Compound, Symmetry, Case, Method, Distance between Ce and its nearest neighbor N in the -1 charge state [Å], Magnitude of the Ce displacement from its lattice site for defect charge -1 [Å], Distance between Ce and its nearest neighbor N in the -2 charge state [Å], Magnitude of the Ce displacement from its lattice site for defect charge -2 [Å]
Al7BN8, Cm, "Ce on Al's site, an ordered alloy, on the 4b site with 4 N neighbours at a mean 1.90 Å", DFT (r2SCAN), 2.23, 0.25, 2.26, 0.23